| Formula | Space group | Case | Functional | Remark | Result | experiment |
|---|---|---|---|---|---|---|
| Hf3Ir2CuAl3 | P-62m | - | r2SCAN | - | magnitude of the Ir quadrupole coupling constant 816 MHz; highest NQR transition frequency for Ir 408 MHz | - |
| SrPt2Al | R-3m | - | r2SCAN | - | principal EFG component Vzz at the Pt site -18.5 ×10²¹ V/m²; EFG asymmetry parameter η at the Pt site 0.49 | - |
| NbRu2Au | P4/mmm | - | r2SCAN | - | principal EFG component Vzz at the Au site -0.31 ×10²¹ V/m²; EFG asymmetry parameter η at the Au site 0.00; magnitude of the Au quadrupole coupling constant 4.06 MHz; highest NQR transition frequency for Au 2.03 MHz | - |
| CrPdP | P-62m | - | r2SCAN+SOC | - | mL(Cr) with spins along the c direction -0.005 Bohr magnetons; orbital magnetic moment of chromium with spins along the a axis -0.013 Bohr magnetons; orbital magnetic moment of palladium with spins along the a axis 0.009 Bohr magnetons | - |
| Ni2RhIr3 | C2/c | - | r2SCAN+SOC | - | MAE per unit volume 0.20 MJ/m³; magnetic anisotropy ΔE 0.048 meV per magnetic atom; net spin magnetization 0.12 T | - |
| VCr2Si | P4_2/mmc | - | r2SCAN | - | B 127 GPa | - |
| Ba2Ag3AuIn4 | P-4m2 | - | r2SCAN | - | magnitude of the Au quadrupole coupling constant 90.2 MHz; highest NQR transition frequency for Au 45.1 MHz | - |
| V3Cr2Rh | P4/mmm | - | r2SCAN | - | C44 53.3 GPa; C66 49.9 GPa | - |
| NaZnAs | P4/nmm | electrons | HSE06+SOC | - | (S²σ/τ)_max at T = 300 K subject to abs(S) ≥ 100 μV/K 1.7 ×10¹⁰ W/(m K² s); (S²σ/τ)_max at T = 600 K subject to abs(S) ≥ 100 μV/K 21 ×10¹⁰ W/(m K² s) | - |
| Cs2AgF6 | I4/mmm | - | r2SCAN | - | principal EFG component Vzz at the Cs site 1.67 ×10²¹ V/m²; magnitude of the Cs quadrupole coupling constant 0.138 MHz; highest NQR transition frequency for Cs 0.030 MHz; principal EFG component Vzz at the Ag site -18.9 ×10²¹ V/m² | - |
| Ag2CoCr2S6 | C2/m | - | r2SCAN+SOC | - | Cr orbital moment for magnetization along [3 0 −4] -0.023 Bohr magnetons; Cr orbital moment for magnetization along the b axis -0.019 Bohr magnetons | - |
| Zr3Rh2IrZn3 | P-62m | - | r2SCAN | - | universal anisotropy index (5G_V/GR + KV/KR − 6) 2.1 | - |
| BaAuGa2Si | Imm2 | - | r2SCAN | - | principal EFG component Vzz at the Au site 13.5 ×10²¹ V/m²; EFG asymmetry parameter η at the Au site 0.96 | - |
| CoIr2Ga3 | P4/mmm | - | r2SCAN | - | principal EFG component Vzz at the Ir site 2.68 ×10²¹ V/m²; EFG asymmetry parameter η at the Ir site 0.00 | - |
| Zr2Co3Ru | R-3m | - | r2SCAN+SOC | - | mL(Zr) with spins along the c direction -0.022 Bohr magnetons; mL(Ru) with spins along the c direction 0.038 Bohr magnetons; orbital magnetic moment of zirconium with spins along the a axis -0.023 Bohr magnetons; orbital magnetic moment of ruthenium with spins along the a axis 0.027 Bohr magnetons | - |
| C16H17N3O4 | P-1 | H vacancy (V_H), chemical potentials from equilibrium with the compound's decomposition products, position 2i, (x, y, z) = (0.19, 0.44, 0.7) | r2SCAN+rVV10 with HSE06 band edges | - | defect formation energy at the valence band maximum (q = +1) 1.19 eV | - |
| Cd2SeTe(001) with a Bi overlayer | - | - | r2SCAN | - | interface energy per unit area 0.47 J/m² | - |
| Cu2HfSe3 | C2/m | - | r2SCAN+SOC | The undoped crystal's own electrons and holes change the coefficient by 10 μV/K or more up to 10¹⁸ per cm³ at 600 K and up to 10¹⁹ at 900 K, and the second set's often at heavier doping and lower temperature too. Those values, of which some even have their sign reversed, hang on the gap, and on giving electrons and holes the same relaxation time. r2SCAN usually makes a gap too narrow | intrinsic Seebeck coefficient at 300 K with DOS scattering -134 μV K⁻¹ | - |
| Mn2Ga | I4/mmm | - | r2SCAN | With all its spins parallel, the crystal lies 23 meV per spin above this order in r2SCAN, which is far more than in the model. So its spins don't follow the model, and none of these values can be relied on | Curie–Weiss temperature -1590 K | Mn2Ga (h): Curie-Weiss temperature = -953 K (1113 to 1163 K) |
| MoNiPt6 | C2/m | - | r2SCAN+SOC | - | MAE per unit volume 1.04 MJ/m³; magnetic anisotropy ΔE 0.77 meV per magnetic atom | - |
| BaAlNbO5 | C2/c | W incorporated on the Nb sublattice (W_Nb), growth conditions giving the lowest defect formation energy | r2SCAN with HSE06 band edges | - | defect formation energy with EF halfway between the VBM and CBM -0.70 eV | - |
| half-Heusler TiIrSb | F-43m | - | HSE06+SOC | - | intrinsic Seebeck coefficient at 900 K with DOS scattering 457 μV K⁻¹ | - |
| Y3Ir2Zn | P4/mmm | 193Ir Mössbauer spectrum | r2SCAN | - | quadrupole splitting (QS) at the Ir site -0.71 mm/s; principal EFG component Vzz at the Ir site -4.63 ×10²¹ V/m²; EFG asymmetry parameter η at the Ir site 0.00 | - |
| AlGaN2(0001) with a Ti2AlN overlayer | - | - | r2SCAN | - | interface energy per unit area -1.62 J/m² | - |
| I-42d AgAlSe2(101) on I-42d MgGeAs2(101), fit 2 | - | - | r2SCAN+rVV10 | - | work of separation 0.77 J/m²; interface dipole energy 0.59 eV | - |
| Sr2RuZn6 | P-3m1 | - | r2SCAN | - | universal anisotropy index (5G_V/GR + KV/KR − 6) 0.81 | - |
| CaZr2Pt2 | I4/mmm | - | r2SCAN | - | principal EFG component Vzz at the Pt site -23.0 ×10²¹ V/m²; EFG asymmetry parameter η at the Pt site 0.00 | - |
| Sc2S3 | Fddd | Gd incorporated on the Sc sublattice (Gd_Sc), 16g (0.12, 0.12, 0.38), in the defect's most favourable growth limit | r2SCAN with HSE06 band edges | - | defect formation energy at the valence band maximum (q = 0) 0.35 eV | - |
| La5Ir2Sn | I4/mcm | 193Ir Mössbauer spectrum | r2SCAN | - | quadrupole splitting (QS) at the Ir site -1.25 mm/s; principal EFG component Vzz at the Ir site -7.30 ×10²¹ V/m²; EFG asymmetry parameter η at the Ir site 0.83 | - |
| orthorhombic ZnSiN2 | Pna21 | - | r2SCAN | signs depend on the cell's orientation | electrooptic constant r23 -0.04 pm/V; electrooptic constant r33 -0.03 pm/V; electrooptic constant r51 0.00 pm/V | - |
| Rb2OsO2Cl4 | I4/mmm | - | r2SCAN+rVV10 | - | magnitude of the Os quadrupole coupling constant 1416 MHz; highest NQR transition frequency for Os 708 MHz | - |
| Ni8PtSi4B2 | I-42m | - | r2SCAN | - | EFG asymmetry parameter η at the Si site 0.16 | - |